Calculated properties

rubidium beryllium scandium oxide (RbBeScO₃) in P2₁/m, no. 11 was studied in r²SCAN, where its energy of formation equals -2.92 eV per atom.
the La-Sc-Zn compound La₂ScZn₃ in P6₃/mmc, no. 194 was studied in r²SCAN, where its energy of formation equals -0.27 eV per atom.
Within r2SCAN+rVV10, cesium rubidium beryllium iodide (CsRbBeI₄) in P2₁/m, no. 11 is found to have an energy of formation of -1.33 eV per atom.
Within r2SCAN+rVV10, Cs₄GeSiS₆ in Cm, no. 8 is found to have an energy of formation of -1.26 eV per atom.
Within r2SCAN+rVV10, C₆H₃ClN₂O₅ in P2₁, no. 4 is found to have an energy of formation of -0.21 eV per atom.
Within r2SCAN+U, RaV2O5 in Pmmn is found to have an energy of formation of -2.74 eV per atom.
Within r²SCAN, the Ti-Mn-Ir compound Ti₃MnIr₄ in P4/mmm, no. 123 is found to have an energy of formation of -0.82 eV per atom.
zirconium nickel antimonide (Zr₂NiSb) in P2₁/m, no. 11 was studied in r²SCAN, where its energy of formation equals -0.66 eV per atom.
Within r2SCAN+rVV10, C₁₀H₁₆FeN₆O₂ in Cc, no. 9 is found to have an energy of formation of -0.08 eV per atom.
Within r²SCAN, nickel palladium phosphide (Ni₂PdP) in Cmcm, no. 63 is found to have an energy of formation of -0.49 eV per atom.
cesium copper magnesium bromide (Cs₂Cu₂MgBr₆) in C2/m, no. 12 was studied in r2SCAN+rVV10, where its energy of formation equals -1.33 eV per atom.
Within r²SCAN, D019 MgCd3 in P63/mmc is found to have an energy of formation of -0.06 eV per atom. As measured, it has a formation enthalpy of -20.8 kJ/mol for MgCd3 (298 K).